Computed values

Q: What does HSE06//r²SCAN+rVV10 give for the reaction NH2(surface) + 1/2 F2(g) → F(surface) + 1/2 N2(g) + H2(g) on β-Si3N4(10-10) with surface densities of 4.5 nm⁻² NH2 and 4.5 nm⁻² NH, following replacement of 3.0 nm⁻² NH2 with F (surface unit cell of 1.32 nm²) (remark: not checked against measurements)?
A: The mean energy of reaction for building up this coverage from zero is -2.88 eV.

Q: What does r²SCAN-D4/SMD//B3LYP-D4 give for the Si-Si bond-breaking attack of HF2⁻(aq) on the Si(SiH3)F2-SiH3 cluster model of silicon (4 additional explicit water molecules, 1 M etchant, associative mechanism) (remark: this method missed its lab check; the change with temperature is unreliable)?
A: The common logarithm of the transition-state theory (TST) rate per bond per second in 1 molar etchant at 80 °C is 4.9.

Task: estimate the r²SCAN result for the P6₃mc phase of ZnO with 1.39% of its zinc atoms replaced by lanthanum (5.9×10²⁰ cm⁻³) (non-SOC calculation, ordered array of neutral impurities, host at its undoped r2SCAN lattice constants) (remark: the same calculation in HSE06 missed its lab check).
Answer: optical bandgap increase with EF raised rigidly in the undoped host bands to give the same electron count 0.956 eV, optical effective mass m*_opt from rigidly filling the undoped host's conduction band with as many electrons 0.395 m_e and unscreened plasma frequency ħω_p (rigid-band model of the undoped host, same electron density) 1.43 eV

Q: What does GGA-PBEsol give for a single Nb adatom on bare C54-TiSi2(001) (including reactive configurations with the surface) (remark: the same calculation in r2SCAN+rVV10 missed its lab check; may include a change of the surface itself; it reacts with the surface, and a lower structure may well be missing; the program warned about an electronic state; the thin slab distorts; the surface is metastable, as it has a lower form)?
A: The atomic binding energy to the surface, referenced to the atom in vacuum (positive if bound) is 8.69 eV.

Q: What does RPBE on r²SCAN geometries give for Re diffusing by the vacancy mechanism in dinickel silicide (Pnma) (Ni-site species + V_Ni pair, cell setting b < a < c, chemical-potential range cut off by elemental precipitation or spontaneous vacancies, stability against other compounds not imposed) (remark: the same calculation in r2SCAN missed its lab check; diffusion in real samples may be far faster)?
A: The diffusion activation energy at the equilibrium vacancy concentration under Ni-rich conditions is 2.69 eV and the diffusion activation energy at the equilibrium vacancy concentration under Si-rich conditions is 1.92 eV.

Q: What does BEEF-vdW on rev-vdW-DF2 geometries give for an ordered monolayer of the sulfonic acid C18H38O3S (R-SO3H → RSO3* + H*, R = octadecyl, H* on a surface anion) on rutile SnO2, clean (110) surface (remark: not checked against measurements; sensitive to the slab's thickness; a small difference, which magnifies errors)?
A: The reaction energy per additional molecule as coverage goes from 2.33 to 3.11 nm⁻² (negative if favourable) is -1.8 eV.

Q: What does PBE0-D3(BJ)//ωB97X-D3(BJ) give for the gas-phase dissociation CrO2(NEtMe)2 → CrO(NEtMe)2 + O (remark: not checked against measurements; the double hybrid and the other functionals disagree)?
A: The ΔE_diss(0 K) is 4.67 eV.

Task: estimate the r²SCAN molecular dynamics result for one impact of a neutral 25 eV Ar atom on fluorinated monoclinic HfO2(-111) surface with 18.3 F atoms per nm² (incident 55° off normal, on a line 1.61 Å from F 1.2 Å above the top and 1.79 Å from F 0.3 Å above the top, slab at 0 K, depth measured down from the highest host atom, negative above it) (remark: one trajectory, not a mean).
Answer: ΔE_pot at 178 fs 8.39 eV

Q: What does r²SCAN on HSE06 geometries give for Os replacing Si (Os_Si) in α-quartz silicon(IV) oxide (charge +2, spin 1, about C2 symmetry, nucleus: O with 1 Si at 1.74 Å and 1 Os at 1.78 Å, 1.78 Å from the atom with the most spin, mean of 2 alike) (remark: the ground state is unsure; in a test radical the isotropic part was over 25% off the all-electron value)?
A: The isotropic ¹⁷O HFCC is -18.5 MHz and the ¹⁷O dipolar hyperfine coupling T (A∥ = a_iso + 2T) is 10.5 MHz.

Q: What does HSE06 on r²SCAN geometries give for a hydroxyl's H at interstitial H (charge -1; with two electrons trapped on metals) in a-In–Ga–Zn–O with cation ratio In:Ga:Zn = 1:3:2 (remark: such values missed their lab check, which had only other elements; a learned potential made the glass; some sites may ionize in a larger cell; some sites include a lasting rearrangement of the glass; most sites are probably less stable than at charge +1)?
A: The mean magnitude of the ²H quadrupolar coupling constant C_Q over the 4 sites whose O is bonded to 1 In and 1 Zn is 0.257 MHz.

Task: estimate the G0W0@ωB97X-D3(BJ)//ωB97X-D3(BJ) result for gaseous BCl3(OH2) (name: aquatrichloroboron).
Answer: IE of occupied level 7, numbered from the top with degenerate levels merged 15.9 eV, IE of occupied level 8, numbered from the top with degenerate levels merged 17.1 eV and IE of occupied level 9, numbered from the top with degenerate levels merged 19.8 eV

Task: estimate the RPBE ΔSCF on r²SCAN+rVV10 geometries result for a surface Co atom (bonded to 5 Si, and to O of the adsorbate; 0.5 Å below the adsorbate-free surface's top heavy atom) beside reacted RuO4 (split into O3Ru (on Co and Si) and O (on Co and Si)) on CoSi2(111) (bare, Si-Co-Si termination) (surface coverage 0.91 nm⁻²) (remark: its lab check passed, but had no case like this; its calibration, in a metal, may not carry over; other products may be lower).
Answer: Co 2p3/2 core-level binding energy relative to EF (calibrated against one experimental peak) 778.24 eV

Q: What does rev-vdW-DF2//r²SCAN+rVV10 give for the reaction O-H* + O-La(OH)2* → (O)2La(OH)* + H2O (condensation; following O-H* + LaCp3 → O-La(C5H5)2* + CpH and then O-La(C5H5)2* + H2O → O-La(C5H5)(OH)* + CpH and then O-La(C5H5)(OH)* + H2O → O-La(OH)2* + CpH; the grafted La is bonded to one O and two OH of the surface) on hydroxylated α-Al2O3(0001), with 15.3 bridging OH per nm² (1.37 nm² cell) (remark: not checked against measurements)?
A: The reaction barrier is 0.57 eV, the reverse barrier from the adsorbed products is 0.08 eV and the overall energy barrier including desorption (largest rise from any state to a subsequent one) is 1.49 eV.

Q: What does r²SCAN+rVV10 give for (111)-oriented polar orthorhombic ZrO2 (space group Pca2_1) between short-circuited (0001)-oriented ruthenium electrodes (6 cation planes thick, hcp Ru strained to fit the film, abrupt single-domain model, polarization counted from cubic fluorite, with 1/2 O removed for each outermost cation at its top interface, polarized away from the top interface) (remark: not checked against measurements; includes any change in the interface's reconstruction)?
A: The uncorrected energy cost of removing oxygen from the stoichiometric interface, with O2 at 0 K as reference is 3.97 eV per O removed.

Q: What does r²SCAN on HSE06 geometries give for Au replacing In (Au_In) in zinc blende indium monophosphide (charge state +1, total spin 3/2, approximate point group Td (-43m)) (remark: the ground state is unsure)?
A: The net unpaired spin on all gold atoms combined is 0.44 electrons, the net unpaired spin on all indium atoms combined is 0.21 electrons and the net unpaired spin on all phosphorus atoms combined is 2.35 electrons.

Q: What does optB88-vdW//rev-vdW-DF2 give for the reaction Cu(hfac)* → Cu(CF3C(O)CC(CF3)O)* + H* on Al/Cu-terminated θ-CuAl2(101) (hfac: hexafluoroacetylacetonate) (remark: this method puts whole depositions too far uphill)?
A: The reaction energy with each species adsorbed separately is 0.59 eV.

Task: estimate the transition-state theory with Eckart tunneling on r²SCAN-D4//ωB97X-D3(BJ) result for the gas-phase abstraction reaction (EtCp)Rh(CO)2 + NH2 → Rh(cyclo[C(CH2CH2)CHCHCHCH])(CO)2 + NH3 (remark: not checked against measurements).
Answer: log10 k_HPL at 100 °C (k in cm³/molecule/s) -14.9, log10 k_HPL at 200 °C (k in cm³/molecule/s) -14.7, log10 k_HPL at 300 °C (k in cm³/molecule/s) -14.5 and log10 k_HPL at 400 °C (k in cm³/molecule/s) -14.3

Q: What does rev-vdW-DF2 give for the cyclopentadienyl complex [HfCp(N(CH3)2)2] on the (Hf,N)-terminated HfN(100) facet?
A: The longest C-C bond length in the adsorbate is 1.43 Å.

Q: What does HSE06 on r²SCAN geometries give for an O atom (bonded to 3 In and 2 Zn; 3.33 Å from the defect) at an O vacancy (charge +2; the missing O was bonded to 4 In; nearest metals In at 2.4 Å, In at 2.4 Å, In at 2.5 Å, In at 2.6 Å and Zn at 3.7 Å) in amorphous In-Zn mixed oxide with a molar In-to-Zn ratio of 5:1 (remark: such values missed their lab check; a learned potential made the glass)?
A: The ¹⁷O quadrupolar coupling constant C_Q is 2.86 MHz.

Task: estimate the DD-RSH-CAM result for Fe replacing Li (Fe_Li) in ferroelectric lithium metaniobate (R3c) (remark: this charge state isn't settled).
Answer: shortest Fe–O bond length, q = +1 2.09 Å, Δr(Fe) from the lattice site, q = +1 0.08 Å, shortest Fe–O bond length, q = 0 2.07 Å, Δr(Fe) from the lattice site, q = 0 0.09 Å, shortest Fe–O bond length, q = -1 2.05 Å and Δr(Fe) from the lattice site, q = -1 0.13 Å

Task: estimate the r²SCAN result for near-interface N vacancy in HfO2/GaN(0001) (1.5 Å from the HfO2/Ga-face GaN(0001) interface (interface 1), on the GaN side) (remark: one site in one model; shallow levels aren't counted; the defect moves or rebonds away from this site; includes a wider rearrangement of the stack).
Answer: energetically favoured charge state with EF at the top of the GaN valence band 3 e and equilibrium charge state with EF at the conduction band edge of GaN 1 e

Task: estimate the DD-r²SCAN result for a defect pair of Sc replacing Si and vanadium replacing Si in 4H-carborundum (on two quasi-cubic Si lattice sites, total spin moment 1 μB in the +1 charge state and 0 μB in the 0 charge state, a metastable rather than ground state in the 0 charge state) (remark: the carrier changes its orbital on the way; such barriers missed their lab check, and real ones can be far lower).
Answer: activation barrier for capture of a hole at charge 0, Marcus model 0.02 eV

Task: estimate the r²SCAN on r²SCAN+rVV10 geometries result for the reaction Si-Si + H2S → Si-SH + H-Si of one molecule with one Si-Si bond in amorphous SiC:H dielectric whose H atomic fraction is 42% (represented by Si40C44H60) (at a single typical bond 2.39 Å long, where the attacked atom has 1 Si–H, 2 Si–C and 1 Si–Si bonds and the leaving atom has 2 Si–C and 2 Si–Si, its back-bonds at 95°, 115° and 130° to the reacting bond) (remark: barely checked against measurements; the glass is a bond-switching model; other bonds change too; probably about 0.2 eV too low, to judge by coupled cluster on molecules).
Answer: barrier height ΔE‡ relative to the infinitely separated molecule and glass 3.31 eV and activation barrier ΔE‡ referenced to the molecule's most stable precursor state at the bond 2.61 eV

Task: estimate the GGA-PBEsol result for the band of the bend of OH bonded to two Zn (mixed with the bend of OH bonded to Al and In; bend of OH bonded to Ga; the higher in wavenumber of 2 such; one mode per cell) at the reacting site before the step O-AlCl2* + H2O → O-AlCl(OH)* + HCl (earlier: AlCl3 monomer binds at O-H and loses Cl as HCl) on amorphous InGaZnO4 with 6.9 OH/nm² (1.2 nm² supercell) (remark: such values missed their lab check in r2SCAN+rVV10; one small patch, and a learned potential made the glass).
Answer: ω_harm 893 1/cm

Q: What does PBEsol ΔSCF on r²SCAN+rVV10 geometries give for a C atom (in C4H10Ga; bonded to 2 H, C and Ga; C-C 1.53 Å, C-Ga 1.98 Å) of the adsorbed product of the step O-H* + GaEt3 → O-GaEt2* + C2H6 on hydroxylated bixbyite In2O3(111) surface with 3.4 bridging OH groups per nm² (surface coverage 0.56 nm⁻²) (remark: not checked against measurements; the product may have lower forms)?
A: The C 1s core-level shift vs. C bonded to 2 H, C and Ga in gas-phase GaEt3 is -1.23 eV.

Q: What does one-shot HSE06 on r²SCAN+rVV10 orbitals and geometries give for a free-standing Hf0.5Zr0.5O2 slab (parent phase: antipolar orthorhombic Pbca, orientation: (001), cation layers: 6) (hkl for a, b, c = 10.0, 5.2, 5.1 Å, Hf and Zr on alternating planes, no adsorbates, 1 Sr_Hf and 1 V_O in each 53 Å² surface cell, dopants in cation layer 1) (remark: not checked against measurements)?
A: The energy to dissolve NaCl-structure SrO in the host and precipitate monoclinic HfO2 is -1.232 eV per Sr.

Q: What does LAK on r²SCAN geometries give for an O atom (bonded to 1 In, 1 Ga and 2 Zn; 2.86 Å from the defect) at interstitial H (charge -1; as H on metal; nearest metals In at 1.8 Å, Ga at 1.9 Å, Zn at 2.5 Å, Zn at 3.2 Å and In at 3.3 Å) in amorphous In-Ga-Zn oxide (In:Ga:Zn = 2:1:3) (remark: such values missed their lab check; a learned potential made the glass; usually not the lowest form at this charge; includes a lasting rearrangement of the glass)?
A: The ¹⁷O quadrupolar coupling constant C_Q is -2.32 MHz.

Q: What does rev-vdW-DF2//r²SCAN+rVV10 give for the reaction CH3* + H* → CH4(g) (recombinative desorption) at two neighbouring top atoms (C-CH3 and C-H) on otherwise H-terminated (111) face of diamond (0.88 nm² surface cell) (remark: r2SCAN+rVV10 missed its lab check on barriers; a spin crossing wasn't calculated; a structure isn't fully relaxed)?
A: The reverse barrier from the adsorbed products is 0.52 eV.

Task: estimate the r²SCAN+rVV10 result for a single Hf adatom on uncoated TiC(100).
Answer: shortest distance to an C atom at the most stable adsorption site 2.12 Å, height above the topmost atom of the clean surface at the most stable adsorption site 1.85 Å, Bader charge q in the most favorable site 1.15 e and absolute Hirshfeld spin moment of the adatom at its most stable site 0.91 Bohr magnetons

Task: estimate the HSE06 on r²SCAN geometries result for an O atom (bonded to 4 In; 3.91 Å from the defect) at an O vacancy with one H 4.6 Å away (charge -1; as H on metal; the missing O was bonded to 3 In and 1 Zn; the metals nearest to the vacant site are In at 1.7 Å, In at 2.3 Å, In at 2.5 Å, In at 2.5 Å and Zn at 3.5 Å) in amorphous In-Zn mixed oxide with a molar In-to-Zn ratio of 1:1 (remark: such values missed their lab check; a learned potential made the glass; it may ionize in a larger cell; metals trap two of the electrons, and in HSE06 such forms are almost never as stable as charge +1).
Answer: ¹⁷O quadrupolar coupling constant C_Q -2.41 MHz

Task: estimate the r²SCAN ΔSCF on r²SCAN+rVV10 geometries result for an O atom (bonded to H and C; donating an H bond to O) of intact adsorbed acetic acid on hydroxylated hexagonal La2O3(0001) surface at a coverage of 10.0 OH nm⁻² (surface coverage 0.83 nm⁻²) (remark: its lab check passed, but had no case like this; one of several forms of this termination; the surface is metastable, as it has a lower form; at best metastable, as a reacted form is lower; a bond of the surface opens; a little less sure, as it converged slowly).
Answer: O 1s core-level binding energy (CLBE, from the surface's pre-adsorption vacuum level, aligned to one measured peak) 535.64 eV

Task: estimate the PBEsol ΔSCF on r²SCAN geometries result for an O atom (bonded to 4 Hf at 2.08 to 2.50 Å; 2.6 Å from the defect's centre; 3.7 Å into the amorphous HfO2 from the electrode's outer plane) at interstitial O (1.4 Å outside the electrode's outer plane) in a stack of amorphous HfO2 sandwiched between W(110) electrodes with 6.2 additional O atoms/nm² (remark: atoms' shifts narrowly missed their lab check; one small model of the interface; the stack has a lower, rebuilt form; the shift's zero is unsure by a few tenths of an eV).
Answer: O 1s core-level shift (CLS) referenced to the average binding energy 3 to 5.5 Å from the metal in amorphous HfO2 with the defect absent 0.27 eV, initial-state binding-energy shift ΔE_init of O 1s w.r.t. the site average in pristine a-HfO2 at a distance of 3 to 5.5 Å from the metal 0.33 eV and final-state contribution to the O 1s core-level shift relative to the average line 3 to 5.5 Å from the metal in defect-free amorphous HfO2 -0.06 eV